DFT results

C6H12Cl2GeSe2 [Cmc2_1, orthorhombic], (110) surface, H-terminated, with Ge beneath, from the bulk band edges by r2SCAN+rVV10 → VBM depth below vacuum 4.84 eV